bixbyite indium oxide in Ia-3, no. 206, complex formed by F replacing O and N replacing O, charge state 0; r²SCAN; Bader effective charge of an individual In atom at a distance of 3.2 Å from the defect center: 1.94 e; Bader effective charge of an individual In atom at a distance of 3.3 Å from the defect center: 1.95 e; Bader effective charge of an individual O atom at a distance of 4.0 Å from the defect center: -1.28 e; Bader effective charge of an individual O atom at a distance of 4.3 Å from the defect center: -1.29 e
bare non-crystalline InGaZnO4, surface In atom (bonded to 4 O, and to I of the adsorbate; 1.1 Å below the adsorbate-free surface's top heavy atom) beside intact adsorbed SiH2I2, adsorption density 0.86 nm⁻²; r2SCAN on r2SCAN+rVV10 geometries (remark: one small patch, and a learned potential made the glass; at best metastable, as a reacted form is lower); Bader atomic charge q(In) in the electronic ground state: 1.79 e; Bader charge of In with the core hole (hole charge included): 2.19 e
CuAu-type InGaAs2, complex formed by an In monovacancy and the H interstitial, alternating In and Ga (001) planes (real alloy largely random), charge state -2; r²SCAN; In Bader charge (mean of 2 atoms, 4.0 Å from defect centre): 0.68 e; Ga Bader charge (mean of 2 atoms, 4.2 Å from defect centre): 0.64 e; Bader effective charge of an individual In atom at a distance of 4.4 Å from the defect center: 0.69 e; Ga Bader charge (mean of 2 atoms, 4.6 Å from defect centre): 0.65 e
one In atom on unsupported monolayer h-BN with a four-atom pore (one N and its three neighbours missing), at its final position after adsorption; r2SCAN+rVV10; net atomic charge of In from Bader analysis: 1.63 e; atomic moment of indium by Hirshfeld analysis: 0.01 μB; net spin magnetization: 1 μB; nearest-neighbour In–N distance: 2.22 Å